Mg3Sn2O7 (Cmc21), (100) surface by r2SCAN -> E_surf 1.33 J/m^2
R-3m LiCoO2(10-14) on F-43m GaAs(100) by r²SCAN+rVV10 with HSE06 band edges -> hole barrier from LiCoO2 into GaAs -2.24 eV, electron barrier from GaAs into LiCoO2 0.711 eV
hexagonal Co(0001) covered by cubic TiN(100) by r²SCAN+rVV10 -> work of separation 2.43 J/m^2, shortest film–substrate distance 2.04 angstrom, ΔΦ (TiN relative to Co) -2.23 eV
film of rhombohedral Zr3O(0001) on tetragonal CdAs2(110) by r²SCAN+rVV10 with HSE06 band edges (remark: this method failed a lab check: a barrier's change between two metals on one substrate) -> n-SBH 0.0558 eV, p-SBH 0.854 eV
tetragonal GeO2(100) covered by tetragonal MgF2(101) by r²SCAN+rVV10 -> work of separation 1.86 J/m^2, shortest film–substrate distance 1.99 angstrom, interfacial dipole -1.72 eV
orthorhombic SrZrO3(001) covered by cubic PtAl(110) by r²SCAN+rVV10 -> shortest film–substrate distance 1.74 angstrom, interfacial dipole 1.76 eV
In2AsP(110)–In interface by r²SCAN with HSE06 band edges (remark: this method failed a lab check: a barrier's change between two contacts on one III–V crystal; this method failed a lab check: a barrier's change between two nitrides or other such compounds on Si or Ge) -> n-SBH 0.103 eV, p-SBH 0.648 eV
AlxGa1−xN (x = 0.4375)/AlN interface (substrate: GaN(0001)) by HSE06 + spin-orbit coupling (remark: this method failed a lab check: barrier for holes) -> hole barrier from Al0.4375Ga0.5625N into AlN 0.214 eV
1T-PdTe2(0001) covered by cubic Fe(110), fit 2 by r²SCAN+rVV10 -> work of separation 2.23 J/m^2, shortest film–substrate distance 2.59 angstrom, ΔΦ (Fe relative to PdTe2) 0.185 eV
monoclinic Cu3Pd6Sn (P21/m) by r2SCAN -> average volume per atom 14.4 Å³ per atom
GeI2 on PbFI by r²SCAN+rVV10 with HSE06 band edges -> electron barrier from PbFI into GeI2 0.564 eV
ZrSe2 on BiClTe by r²SCAN+rVV10 with HSE06 band edges (remark: this method failed a lab check: barrier for holes) -> hole barrier from BiClTe into ZrSe2 -0.0315 eV
Fm-3m YB12(111) on Fm-3m Au(111) by r²SCAN+rVV10 -> work of separation 2.62 J/m^2, shortest film–substrate distance 2.18 angstrom, ΔΦ (YB12 relative to Au) -0.482 eV
bcc W(110) covered by fluorite-type NiSi2(110) by r²SCAN+rVV10 -> work of separation 4.52 J/m^2, shortest film–substrate distance 2.54 angstrom, ΔΦ (NiSi2 relative to W) -0.200 eV
kesterite Cu2ZnSnS4(100) covered by tetragonal BaSrTi2O6(110) [perovskite (100)] by r²SCAN+rVV10 -> shortest film–substrate distance 3.02 angstrom
P63/mmc Mg(0001) on Pm-3m VTc(111) by r²SCAN+rVV10 -> work of separation 2.91 J/m^2, shortest film–substrate distance 2.65 angstrom, ΔΦ (Mg relative to VTc) -0.293 eV